With DFT-r2SCAN, we obtain for Ge7Si3C4 [R3m] (remark: without LO-TO splitting) a highest zone-center phonon of 874 cm-1.
Calculations on Cu4S3O [I-42m] with DFT-r2SCAN yield a formation energy of -0.3 eV/atom.
Calculations on Ruddlesden–Popper K2SrTa2O7 (under an applied pressure of 9 GPa) with DFT-r2SCAN yield a lattice constant a of 3.915 Å, a lattice constant c of 21.00 Å, a density of 6.598 g/cm³, a mean distance to the nearest neighbour of 2.089 Å, a shortest distance from K to its first shell of neighbours of 2.518 Å and a longest distance from K to its first shell of neighbours of 2.935 Å. In the lab, K2SrTa2O7 (Ruddlesden-Popper type, I4/mmm) at ambient pressure shows a = 3.977, c = 21.706 Å.
With DFT-r2SCAN, we obtain for Sc3CoPt2 [P4/mmm] a magnetic moment of 0.1 μB/atom.
With DFT-PBEsol, we obtain for NiAlP [F-43m] a bulk modulus of 148 GPa.
Calculations on Cd3ZnS2Se2 [R3m] with Stillinger-Weber (force field) (remark: without LO-TO splitting) yield a highest zone-center phonon of 419 cm-1.
With rVV10, we obtain for VWSe2Te2 [P3m1] an elastic constant C13 of 14.19 GPa, an elastic constant C33 of 50.43 GPa, an elastic constant C44 of 12.76 GPa, a largest spin moment on one atom of 0.882 μB and a Poisson's ratio (Hill average) of 0.248.
With HSEsol, we obtain for MgCrTeO6 [P312] a lowest optical phonon at the zone centre (negative if imaginary) of -351.7 cm⁻¹.
With DFT-HSE06, we obtain for Cd3Be3S5Te [P3m1] (remark: doubtful: it includes the strain energy of another functional's geometry) a formation energy of -0.7 eV/atom.
Calculations on Ta2W [C2/m] with DFT-PBEsol yield a density of states within about 0.2 eV of the Fermi level of 0.913 states/eV per atom.
With r2SCAN+D3(BJ), we obtain for SiGeCl4 [Pmn21] (biaxially strained by +2% in the (100) plane) a lowest optical phonon at the zone centre (negative if imaginary) of 10.67 cm⁻¹.
Calculations on TaRuCo [P63/mmc] (at 9 GPa) with DFT-PBEsol yield a volume of 13 Å³/atom.
With DFT-HSE06, we obtain for Ta3NbAl4 [Pm] a formation energy of -0.3 eV/atom.
Calculations on VMoAs2 [P-3m1] (constrained to the VMoP2 lattice) with DFT-r2SCAN yield a resistivity times mean free path, ρλ (in the basal plane) of 14.78 10⁻¹⁶ Ω m² and a resistivity times mean free path, ρλ (along c) of 11.30 10⁻¹⁶ Ω m².
With DFT-r2SCAN, we obtain for TiTaCu2 [Pmmm] (remark: doubtful: it includes the strain energy of another functional's geometry) a formation energy of 0.1 eV/atom.
Calculations on Be2SSe [I-42d] with GLLB-SC yield a hole mass (harmonic mean over directions) of 0.617 m_e.